Calculations on Ni(P2O7)(H2O)4²⁻ (aq) (octahedral, triplet, ligand bound by 2 phosphoryl O; ligand, in any protonation state: pyrophosphate) with B3LYP-D4/C-PCM with 12 explicit outer waters yield a mean Ni–O_phosphoryl distance of 2.067 angstrom, a mean bond length ⟨Ni–Ow⟩ of 2.114 angstrom, a number of solute–H···OH₂ hydrogen bonds to the outer waters of 3 and a total number of HBs accepted from the outer solvating waters of 12.